| Compound | Space group | System | measured | Method | Remark | Result |
|---|---|---|---|---|---|---|
| BiBrHgO2 | P21/m | - | - | HSE06 | - | theoretical layer band gap 3.75 eV |
| LaZnPO | P4/nmm | Al on Zn's site | - | r2SCAN with HSE06 band edges | further charges may be stable | transition level above valence band (+1/0) 1.43 eV; transition level below conduction band (+1/0) 0.01 eV |
| (001) In8La2Rh surface | P4/mmm | top layer LaIn, then 2 In and, on the other side, top layer 2 In, then LaIn | - | r2SCAN | - | mean surface energy 0.79 J/m²; mean tensile surface stress averaged over directions 1.4 N/m |
| (100) antiperovskite CInSc3 surface | Pm-3m | top layer Sc2C, then ScIn | - | r2SCAN | - | work function 3.41 eV |
| (010) IrO6Y2 surface | P21/c | top layer O, then O and Y | - | r2SCAN | - | outer atoms move out from slab middle (O) -0.10 Å |
| InGaAlSb3 | Imm2 | Mg on In's site | - | r2SCAN+rVV10 with HSE06 band edges | - | transition level above valence band (0/-1) 0.02 eV; transition level below conduction band (0/-1) 0.93 eV |
| (100) B3 AlAs surface | - | top layer half a plane of Al, then As, from the bulk band edges | AlAs (F-43m): ionisation energy 6 eV | r2SCAN | - | ionization energy 5.52 eV |
| Mn2Nb2O7 | C2/m | (010) surface, ending in Mn over 2 O, from the bulk band edges | - | HSE06 | - | electron affinity 3.03 eV |